Calculated properties

PdSr2Ba in Cmcm, no. 63
functional: r²SCAN+SOC
mean atomic volume: 41.9 Å3/atom

ordered Hf1.75Ti1.25N4 in Pm, no. 6
functional: DFT (r2SCAN)
hole effective mass (harmonic mean over directions): 0.702 m_e

(100) Cu3Au surface in I4/mmm, no. 139, d_slab = 7.4 Å
functional: r²SCAN+SOC
remark: doubtful
mean density of states in a window of roughly ±0.2 eV centred on EF: 0.306 states/eV per atom

Mo3Ta5 in Pmm2, no. 25, neutral vacant Mo site (Va_Mo) (next to 4 Mo and 4 Ta), Mo-rich limit, 32-atom supercell
functional: r²SCAN+SOC
remark: doubtful: it includes the strain energy of another functional's geometry
energy of formation: 3.81 eV

ScZn2Ga2 in I4/mmm
functional: DFT-PBEsol
calculated VBM–CBM gap: 0.00 eV

InAlAsSb in P3m1, Mg substituting for In (next to 1 As and 3 Sb), 1 in 8
functional: DFT (r2SCAN)
a-axis lattice constant: 4.286 Å
lattice parameter c: 14.36 Å
average distance from the dopant site to its 4 nearest neighbors: 2.694 Å
relative change in volume per atom: -0.891 %

Co3AgCu3 in I4mm
functional: DFT-PBEsol
mean density of states in a window of roughly ±0.4 eV centred on EF: 0.810 states/eV per atom
spin polarisation near the Fermi level: -58.46 %
largest atomic spin magnetic moment: 1.665 Bohr magnetons

Hf2Co2Au in P4/mbm, (100) surface, 3.5 Å film
functional: HSE03
remark: doubtful
spin polarisation near the Fermi level: -4.06 %

PbSn2GeSeTe3 in Pm, no. 6
functional: DFT (r2SCAN)
remark: doubtful: it includes the strain energy of another functional's geometry
E_form: -0.27 eV/atom

Zn3Hg2Se3Te2 in R3m, no. 160
functional: DFT-PBEsol
mean atomic volume: 27.1 Å3/atom

(10-10) InAg3Mg2 surface in P-3m1, no. 164, d_slab = 16.2 Å
functional: vdW-DF-cx
remark: doubtful: it includes the strain energy of another functional's geometry
E_surf: 1.20 J m-2

CdCl2-type CoCl2 in R-3m, sheet, 2 layers
functional: r²SCAN+rVV10
valence band maximum below the vacuum level: 6.90 eV